According to ωB97M-V//PBE0-D3(BJ), the gas-phase reaction Ir(iPr-amd)(cod) + NH3 → Ir(NH2)(cod) + HiPr-amd (cod: 1,5-cyclooctadiene, iPr-amd: N,N'-diisopropylacetamidinato) (remark: not checked against measurements; a species has a lower, rearranged form) has a ΔH(298 K) of reaction of 159.6 kJ/mol, a reaction free energy at 298 K and 1 bar of 138 kJ/mol, a reaction free energy at 500 K and 1 bar of 123 kJ/mol and a reaction free energy at 700 K and 1 bar of 107 kJ/mol.
According to ωB97M-V//PBE0-D3(BJ), the gas-phase reaction PdCp(allyl) + NH3 → PdCp(NH2) + propene (remark: not checked against measurements; a ground state's spin is unsure) has a ΔH(298 K) of reaction of 152.8 kJ/mol, a reaction free energy at 298 K and 1 bar of 139 kJ/mol, a reaction free energy at 500 K and 1 bar of 129 kJ/mol and a reaction free energy at 700 K and 1 bar of 119 kJ/mol.